Computed values

## an As dangling bond (backed by one As, one Ga and one In) near the interface of Al2O3 on As-terminated In0.5Ga0.5As(001), 1.4 Å into the In0.5Ga0.5As from interface 2, the lower As-terminated (001) face of In0.5Ga0.5As against Al2O3, total charge +1, reaction: As-H + H in a bond of the channel → bare As + H2
r2SCAN meta-GGA results
remark: one path at one site in one model; the bonds that change differ from those named; the products have a lower arrangement; not checked against measurements
energy of the final state relative to the neutral dangling bond alone, H2 in the gas and a hole at the valence edge of In0.5Ga0.5As: 0.40 eV